Computed values

Within DFT-r2SCAN, Ba2PbS3 (#164) is found to have a G_VRH of 26.29 GPa, a Young's modulus (Voigt–Reuss–Hill average) of 66.85 GPa, a single-crystal elastic constant C11 of 81.45 GPa, a single-crystal elastic constant C12 of 27.47 GPa and a single-crystal elastic constant C13 of 37.15 GPa.
Within DFT-r2SCAN, Fe5PtPdNi (#71) is found to have a net magnetization of 1.99 μB/atom.
Within DFT-HSE06, Ni3Sb4 (#12) (external pressure of 7.5 GPa) is found to have a near-Fermi-level density of states (DOS, window half-width ≈ 0.2 eV) of 0.339 states/eV per atom.
KrF2 (#139) (external pressure of 4 GPa) was studied in HSE06+D3(BJ), where its calculated band-gap energy equals 5.16 eV.